Calculated properties

[DFT (r2SCAN)] Y6RhAl2 (space group P-62m): bulk elastic modulus = 58 GPa
[DFT (r2SCAN)] SrCu2Al5 (space group Immm): bulk elastic modulus = 82 GPa
[DFT (r2SCAN)] Sc6C2O2N (space group C2/m): bulk elastic modulus = 153 GPa
[DFT (r2SCAN)] Ta2FeSi2 (space group C2/m): bulk elastic modulus = 213 GPa